Simulation summary

Hg3In2S6 (mercury indium sulfide) (R3) by r2SCAN+rVV10 → calculated density 6.01 g/cm3, E_hull (compound itself excluded from the hull) 66 meV/atom, cohesive energy per atom 2.80 eV per atom
BaV10O17 (C2/c) by r2SCAN+U (remark: the magnetic order is undecided) → net spin moment 0.36 Bohr magnetons per atom
SrMo6Se8 (R-3) by r²SCAN → V/N 21.8 Å³/atom
AgMg2InTe4 (silver magnesium indium telluride) (I-42m) by G0W0 from r2SCAN (with r2SCAN's spin-orbit coupling added) → computed spin-orbit-corrected G0W0 minimum direct gap 2.20 eV, computed difference between the direct and fundamental band gaps (G0W0+SOC) 0.00 eV